With HSE06-D3(BJ)//r2SCAN+rVV10, we obtain for the reaction Cl* + H* → HCl(g) (recombinative desorption) at the two atoms of one dimer (Ge-Cl and Ge-H) on H-terminated Si0.5Ge0.5(001)-(2×1) apart from the reaction site, pseudomorphically strained to Si (−2.0%) (periodic surface cell, 2.36 nm²) (remark: r2SCAN+rVV10 missed its lab check on barriers; one random arrangement of the alloy) an Ea of 1.82 eV, an energy barrier of the reverse surface reaction, from adsorbed products of 0.05 eV and an overall reaction barrier, maximum energy rise from any state to a subsequent state, including product desorption of 2.08 eV.